Computed values

1. Au7Ag2 (space group P-31m): EAM (force field) second-order elastic constant C44 26.50 GPa, polycrystalline Poisson's ratio ν (Hill average) 0.406, polycrystalline longitudinal sound velocity 3.336 km/s, transverse acoustic velocity vT in polycrystalline form 1.327 km/s, elastic-constant Debye temperature TD 174.5 K
2. CuSr2H6 (space group P-3m1): SevenNet-0 (machine-learned potential) second-order elastic constant C44 14.83 GPa, polycrystalline Poisson's ratio ν (Hill average) 0.318, polycrystalline longitudinal sound velocity 4.558 km/s, transverse acoustic velocity vT in polycrystalline form 2.355 km/s, elastic-constant Debye temperature TD 342.5 K
3. Hg2Zn5S5Se2 (space group R3m): Stillinger-Weber (force field) second-order elastic constant C44 25.90 GPa, polycrystalline Poisson's ratio ν (Hill average) 0.339, polycrystalline longitudinal sound velocity 4.618 km/s, transverse acoustic velocity vT in polycrystalline form 2.278 km/s, elastic-constant Debye temperature TD 271.1 K
4. Sn5Ge4Si3 (space group P3m1): PET-OMat-S (machine-learned potential) second-order elastic constant C44 24.67 GPa, polycrystalline Poisson's ratio ν (Hill average) 0.257, Vickers hardness HV from an empirical formula 4.240 GPa, polycrystalline longitudinal sound velocity 4.226 km/s, transverse acoustic velocity vT in polycrystalline form 2.419 km/s, elastic-constant Debye temperature TD 263.7 K
5. Ge3SSe5 (space group P31m): rev-vdW-DF2 second-order elastic constant C44 8.58 GPa, polycrystalline Poisson's ratio ν (Hill average) 0.290
6. LaMg6Ca (space group P-6m2): MACE-MPA-0 (machine-learned potential) second-order elastic constant C44 14.63 GPa, polycrystalline Poisson's ratio ν (Hill average) 0.406
7. CrLiNaO4 (space group I-4): PET-OMat-S (machine-learned potential) second-order elastic constant C44 14.71 GPa, polycrystalline Poisson's ratio ν (Hill average) 0.344, polycrystalline longitudinal sound velocity 4.563 km/s, transverse acoustic velocity vT in polycrystalline form 2.224 km/s, elastic-constant Debye temperature TD 298.8 K
8. AlNi4La2Si3 (space group P-4m2): MACE-MPA-0 (machine-learned potential) second-order elastic constant C44 58.30 GPa, polycrystalline Poisson's ratio ν (Hill average) 0.288, polycrystalline longitudinal sound velocity 5.135 km/s, transverse acoustic velocity vT in polycrystalline form 2.800 km/s, elastic-constant Debye temperature TD 365.0 K
9. OsBaF6 (space group R-3): PBEsol second-order elastic constant C44 10.88 GPa, highest spin moment of any atom 1.146 μ_B, polycrystalline Poisson's ratio ν (Hill average) 0.320, polycrystalline longitudinal sound velocity 2.773 km/s, transverse acoustic velocity vT in polycrystalline form 1.428 km/s, elastic-constant Debye temperature TD 196.0 K
10. ZnHg2MgTe4 (space group R3m): PBEsol second-order elastic constant C44 12.17 GPa, polycrystalline Poisson's ratio ν (Hill average) 0.344, polycrystalline longitudinal sound velocity 3.090 km/s, transverse acoustic velocity vT in polycrystalline form 1.506 km/s, elastic-constant Debye temperature TD 157.7 K
11. Ga3Al2P4As (space group R3m): SevenNet-0 (machine-learned potential) second-order elastic constant C44 27.11 GPa, polycrystalline Poisson's ratio ν (Hill average) 0.322, Vickers hardness HV from an empirical formula 4.583 GPa, polycrystalline longitudinal sound velocity 5.668 km/s, transverse acoustic velocity vT in polycrystalline form 2.905 km/s, elastic-constant Debye temperature TD 349.3 K
12. Ni3Pd (space group I4/mmm): EAM (force field) second-order elastic constant C44 90.05 GPa, polycrystalline Poisson's ratio ν (Hill average) 0.328, polycrystalline longitudinal sound velocity 4.945 km/s, transverse acoustic velocity vT in polycrystalline form 2.503 km/s, elastic-constant Debye temperature TD 364.7 K
13. AgPt2Fe (space group P4/mmm): PET-OMat-S (machine-learned potential) second-order elastic constant C44 72.30 GPa, polycrystalline Poisson's ratio ν (Hill average) 0.328, polycrystalline longitudinal sound velocity 3.905 km/s, transverse acoustic velocity vT in polycrystalline form 1.975 km/s, elastic-constant Debye temperature TD 265.7 K
14. Sn2Pb2SeTe3 (space group I4/mmm): PET-OMAD-S (machine-learned potential) second-order elastic constant C44 8.69 GPa, polycrystalline Poisson's ratio ν (Hill average) 0.282, polycrystalline longitudinal sound velocity 3.041 km/s, transverse acoustic velocity vT in polycrystalline form 1.675 km/s, elastic-constant Debye temperature TD 176.5 K
15. Ga2Nb6C (space group I4/mmm): PET-OMat-S (machine-learned potential) second-order elastic constant C44 67.12 GPa, polycrystalline Poisson's ratio ν (Hill average) 0.361, polycrystalline longitudinal sound velocity 5.520 km/s, transverse acoustic velocity vT in polycrystalline form 2.576 km/s, elastic-constant Debye temperature TD 338.4 K
16. Ag2Mg2Sr (space group I4/mmm), using the SrMg2Zn2 cell parameters: PET-OMat-S (machine-learned potential) second-order elastic constant C44 21.32 GPa, polycrystalline Poisson's ratio ν (Hill average) 0.360